Pd₄AuHg₂Sn in #123 | r²SCAN | enthalpy of formation: -0.29 eV atom⁻¹
half-Heusler TiIrSn | r²SCAN | enthalpy of formation: -0.67 eV atom⁻¹